DFT results

Crystal & Method & Remark & Result \\
\hline
a-Zn$_{0.46}$In$_{0.31}$Zr$_{0.23}$O$_{1.385}$ & DFT (r2SCAN) & a learned potential made the glass & static dielectric constant 16.7 \\
a-Ta$_{0.89}$Al$_{0.06}$Zr$_{0.05}$O$_{2.415}$ & r²SCAN+rVV10 & a learned potential made the glass & density (d) 7.413 g cm⁻³; elastic modulus (E) 97.8 GPa; average cation CN 5.71; average bond length 1.964 Å; formation energy per atom (E$_{form}$) -3.06 eV/atom \\
amorphous Al50La24Si18Ti8 oxide & DFT (r2SCAN) & a learned potential made the glass & formation energy per atom (ΔE$_{f}$) -3.265 eV/atom \\
a-Ge$_{14}$S$_{34.2}$Sb$_{25}$Se$_{26.8}$ & r²SCAN+D3 & a learned potential made the glass & formation energy per atom (ΔE$_{f}$) -0.222 eV/atom \\
a-Ta$_{0.42}$Ti$_{0.27}$Zr$_{0.21}$Hf$_{0.1}$O$_{2.21}$ & DFT (r2SCAN) & a learned potential made the glass & static dielectric constant 21.3 \\
a-Zn$_{0.63}$Sn$_{0.26}$In$_{0.11}$O$_{1.315}$ & r²SCAN+rVV10 & a learned potential made the glass & density (d) 6.099 g cm⁻³; elastic modulus (E) 105 GPa; average cation CN 4.84; average bond length 2.038 Å; formation energy per atom (E$_{form}$) -1.65 eV/atom \\
a-Hf$_{0.31}$Zr$_{0.24}$Mg$_{0.23}$Al$_{0.22}$O$_{1.66}$ & DFT (r2SCAN) & a learned potential made the glass & static dielectric constant 16.2 \\
a-As$_{27}$Ga$_{14}$Ge$_{18}$Se$_{7.4}$Te$_{33.6}$ & r²SCAN+D3 & a learned potential made the glass & computed electronic band gap ignoring tail states 1.17 eV \\